Task: estimate the DFT-HSE06 result for Be on Ga's site next to Ge on Ga's site in β-Ga2O3 (C2/m) (charge +1, spin 1/2, on the Ga site with 4 O at a mean 1.84 Å and the Ga site with 4 O at a mean 1.84 Å, about C1 symmetry, nucleus: O with 1 Be at 1.90 Å and 2 Ga at 2.09 to 2.12 Å, with the most spin).
Answer: integrated p spin density inside the atomic PAW sphere 0.724 electrons

Task: estimate the HSE06 on r2SCAN geometries result for an O atom (of a hydroxyl; neighbours In at 2.13 Å (which has 5 O), Zn at 2.25 Å (4 O), In at 2.28 Å (6 O); H at 1.018 Å; 1.02 Å from the defect) at interstitial H (charge +1; as a hydroxyl; nearest metals In at 2.5 Å, In at 2.6 Å, Zn at 2.7 Å, In at 2.8 Å and Zn at 2.9 Å) in a-In-Zn-O (cation ratio In:Zn = 2:1) (remark: such values missed their lab check; a learned potential made the glass; the sign means little, as η is near 1).
Answer: ¹⁷O QCC (C_Q) 3.65 MHz and quadrupolar asymmetry parameter ηQ 0.72

Task: estimate the DFT-r2SCAN result for Rh migration by the vacancy mechanism in Mo3Si (Pm-3n) (on Mo's site, paired with a vacancy of Mo) (remark: this method missed its lab check; an upper bound).
Answer: diffusion activation energy at constant vacancy concentration 2.21 eV

Q: What does PBEsol ΔSCF on r2SCAN+rVV10 geometries give for an N atom (bonded to 2 C and Zr, and to Ga of the surface) of intact adsorbed ZrCp(NMe2)3 on clean GaAs(110) slab (coverage = 0.74/nm2) (remark: its lab check passed, but had no case like this)?
A: The N 1s BE (vs. E_vac of the adsorbate-free surface, one-point calibration to experiment) is 403.39 eV.

Task: estimate the rev-vdW-DF2 result for the reaction CO2* → CO* + O* on Ir(100) (remark: this method missed its lab check).
Answer: forward activation barrier from the adsorbed reactant 0.09 eV and saddle-point energy with respect to the gaseous reactant -0.21 eV

Q: What does optB88-vdW//rev-vdW-DF2 give for the surface reaction Hf(NH2)Cl(ads) → Hf(HCl)(NH)(ads) on HfN(100) with Hf/N termination (remark: this method puts whole depositions too far uphill)?
A: The energy of reaction with all species adsorbed separately is 3.36 eV.

Task: estimate the HSE06 ΔSCF on r2SCAN+rVV10 geometries result for a Zr atom (in C6H17N2OZr; bonded to 2 N and O, and to 2 O of the surface) of the adsorbed product of the step O-Zr(NEtMe)3* + H2O → O-Zr(NEtMe)2(OH)* + HNEtMe (earlier: Zr(NEtMe)4 binds at O-H and loses NEtMe as HNEtMe) on hydroxylated hexagonal La2O3(0001) (10.0 OH/nm²) (coverage = 0.83/nm2) (remark: its lab check passed, but had no case like this; one of several forms of this termination; the surface is metastable, as it has a lower form; its calibration, in a metal, may not carry over; the product may have lower forms; a little less sure, as it converged slowly; less sure for a transition metal in a compound).
Answer: Zr 3d5/2 BE (vs. E_vac of the adsorbate-free surface, one-point calibration to experiment) 184.44 eV

Q: What does rev-vdW-DF2//r2SCAN+rVV10 give for the reaction Zr* + F* + CF3COOH(g) → Zr(CF3COO)* + HF(g) at the added Zr atom (originally bonded to 6 F) on (100) surface of β-ZrF4 with one ZrF4 unit added (1.54 nm^2 surface supercell) (remark: not checked against measurements)?
A: The reaction energy of the ligand uptake step is -0.31 eV.

Q: What does PBEsol on r2SCAN+rVV10 geometries give for a shorted capacitor of wurtzite GaN (0001) between LaO-ended LaNiO3(001) electrodes (8 cation planes thick, cubic perovskite LaNiO3 strained to fit the film, single domain) (remark: not checked against measurements; an electrode reconstructed; an interface reacted)?
A: The Ez in the film (+z along the out-of-plane polarization) is -4.9 MV/cm.

Task: estimate the transition-state theory on ωB97M-V//r2SCAN+rVV10 with a CCSD(T) cluster correction result for the ligand transfer F* + AlH(CH3)2 → H* + AlF(CH3)2, which hands H to a top Si atom (originally bonded to 3 O and 1 F) on amorphous SiO2 with 4.1 F per nm² (1.45 nm² cell) (remark: r2SCAN+rVV10 missed its lab check on barriers; a higher saddle may lie on the way; one patch of a glass that a learned potential made; the surface is metastable, as it has a lower form).
Answer: log10 of the reaction rate per free site (s⁻¹) from the gas at 1 Torr and 150 °C 0.8, log10 of the reaction rate per free site (s⁻¹) from the gas at 1 Torr and 250 °C 0.7, log10 of the reaction rate per free site (s⁻¹) from the gas at 1 Torr and 350 °C 0.7, log10(k/s⁻¹) from the adsorbed state at 150 °C 4.7, log10(k/s⁻¹) from the adsorbed state at 250 °C 5.9 and log10(k/s⁻¹) from the adsorbed state at 350 °C 6.8

Task: estimate the optB88-vdW//rev-vdW-DF2 result for H2 adsorbed on Al-terminated Al3Ti(110) precovered with 8.6 CH3 per nm² (1.4 nm² cell) (remark: the same calculation in rev-vdW-DF2 missed its lab check on clean surfaces; the layer has a lower arrangement that the search missed; the layer is metastable).
Answer: energy of adsorption (negative = exothermic) -0.08 eV and change in adsorption energy relative to the clean surface (positive = weaker binding) -0.02 eV

Task: estimate the G0W0@ωB97X-D3(BJ)//ωB97X-D3(BJ) result for gaseous Ni(CO)4 (name: tetracarbonylnickel) (remark: not checked against measurements).
Answer: vertical ionization energy from occupied level 7 (counted from the HOMO, degenerate levels as one) 19.6 eV and vertical ionization energy from occupied level 8 (counted from the HOMO, degenerate levels as one) 35.3 eV

Q: What does r2SCAN+rVV10 give for the reaction Ti(OiPr)4 → Ti(OiPr)3* + OiPr* (dissociative adsorption) on bare (101) surface of anatase TiO2 (periodic surface cell, 1.16 nm²) (remark: crowded by its periodic images; the saddle covers only a later part of the step)?
A: The distance between Ti and O at the transition state, the shorter of two bonds the reaction forms is 1.87 angstrom, the TS bond distance Ti-O, longer of the two bonds formed in the reaction is 1.90 angstrom, the TS bond length of the Ti–O bond that is cleaved is 2.41 angstrom and the lower bound on the TS imaginary frequency is 62 cm⁻¹.

Task: estimate the r2SCAN+rVV10 result for a single Hf adatom on W(110) (remark: this method missed its lab check on barriers).
Answer: Ea for hopping along the fast-diffusion direction 0.528 eV

Q: What does RPBE give for intergranular ruthenium diffusion along the Σ3(111)[1-10] symmetrical tilt boundary in fcc rhodium (remark: the same calculation in r2SCAN missed its lab check)?
A: The Q = E_f + Em along [1-10] (E_f = 0 if no defect must form) is 3.29 eV and the Q = E_f + Em along [11-2] (E_f = 0 if no defect must form) is 3.29 eV.

Q: What does r2SCAN on r2SCAN+rVV10 geometries give for a surface Ni atom (bonded to H and 9 Ni; level with the adsorbate-free surface's top heavy atom; one of 2 alike) beside the adsorbed product of the step SiH4 → SiH3* + H* on bare Ni(111) (coverage 1.20 per nm²) (remark: the product may have lower forms)?
A: The ground-state QTAIM charge of Ni is 0.03 e, the Bader charge of Ni with the core hole (hole charge included) is 0.19 e, the m_spin at the Ni site (ground state) is 0.65 μ_B and the local spin magnetic moment on Ni in the core-hole state is -0.03 μ_B.

Task: estimate the DFT-PBEsol result for the band of the bend of CH bonded to two C and two Mo (mixed with the C-C stretch of C bonded to three C and Mo; one mode per cell) at the reacting site after the step Pt(MeCp)Me3 → Pt(MeCp)Me2* + Me* on clean Mo(110) (supercell cross-section 1.1 nm²) (remark: not checked against measurements; other bonds also changed, which the equation doesn't show; the product may have lower forms).
Answer: absolute IR intensity A per cell (E-field perpendicular to the surface) 1.0 km/mol

Task: estimate the optB88-vdW//rev-vdW-DF2 result for *CH2N → *HCN + *H over Pt(111) (remark: the same calculation in rev-vdW-DF2 missed its lab check).
Answer: forward activation barrier from the adsorbed reactant 1.20 eV

Task: estimate the TASK result for a Ge vacancy near the GeO2/Ge(001) interface (distance to interface 2 = 0.1 Å, in a-GeO2, nearest neighbors 1 × Ge, 3 × O) (remark: one site in one model; one charge is only metastable; includes a wider rearrangement of the stack; not converged with the cell's size; the same calculation in HSE06 missed its lab check).
Answer: ε(+2/0) − E_VBM, Ge -1.12 eV

Task: estimate the DD-r2SCAN result for the nitrogen-silicon pair (N_O–Si_Ga) in IGZO (P2/m) (ordered-cation model, O site with local environment Ga×2, Zn×2, mean 2.03 Å, N↑ − N↓ equivalent to 1 μB at q = +3 and 0 μB at q = +2) (remark: the pair isn't bound at some charges; such values missed their lab check).
Answer: FWHM at 0 K of the luminescence from electron capture by a centre of charge +3 0.54 eV

Task: estimate the HSE06 ΔSCF on r2SCAN+rVV10 geometries result for a surface Y atom (bonded to 5 O, and to S of the adsorbate; 1.4 Å below the adsorbate-free surface's top heavy atom; one of 3 alike) beside reacted EtSH (split into C2H5S (on Y) and H (on O)) on fluorinated bixbyite Y2O3(111), with 3.1 bridging F per nm² (coverage 0.52 per nm²) (remark: its lab check passed, but had no case like this; other products may be lower; less sure for a transition metal in a compound).
Answer: Y 3d5/2 core-level shift with respect to the substrate line 0.36 eV

Task: estimate the RPBE at r2SCAN's lattice result for the chlorine-phosphorus pair (Cl_Te–P_Te) in zincblende cadmium telluride (F-43m) (defect charge 0, Cs point symmetry).
Answer: mean P–Cd distance over 4 neighbors of the defect P atom in a 64-site cell with one k-point 2.510 angstrom and mean Cl–Cd distance over 3 neighbors of the defect Cl atom in a 64-site cell with one k-point 2.817 angstrom

Q: What does r2SCAN+rVV10//rev-vdW-DF2 give for the reaction RuCl4* → RuCl3* + Cl* on Ru/Si-terminated CsCl-type RuSi(110) precovered with 16.5 Ru per nm² (0.97 nm² cell) (remark: the same calculation in rev-vdW-DF2 missed its lab check on clean surfaces' barriers; the program warned about an electronic state; an adsorbed state may be short-lived; it may split as it lands; may be bound too weakly, as this method favours another spin)?
A: The forward activation barrier from the adsorbed reactant is 0.07 eV.

Q: What does ωB97X-D3(BJ) give for the gas-phase protolysis Ir(hfac)(CO)2 + CH3OH → Ir(CH3O)(CO)2 + Hhfac (Hhfac: hexafluoroacetylacetone (enol), hfac: hexafluoroacetylacetonate)?
A: The length of the reacting Ir–O bond in the first reactant is 2.05 angstrom, the MBO(Ir–O) for the reacting bond in the first reactant is 0.88, the Ir Hirshfeld charge (first reactant) is 0.10 e, the second reactant's reacting H–O bond length is 0.96 angstrom and the Mayer's bond order for the reacting hydrogen-oxygen bond in the second-listed reactant is 0.98.